Compound  Symmetry  System  Theory  Result
HfPtS8TiZr  #10  -  r2SCAN+rVV10  optical transition energy (median) 3.386 eV
O8Si2SnZn3  #12  -  GGA-PBEsol  optical transition energy (median) 7.521 eV
CuPN2  I-42d  -2.4% uniaxial strain along [001]  mBJ  optical transition energy (median) 9.127 eV
O4SnSr2  #138  uniaxial strain ε = -0.5% along [001]  r²SCAN  optical transition energy (median) 9.427 eV; strain energy Es 0.211 meV atom⁻¹; uniaxial tensile stress (negative in compression) -0.800 GPa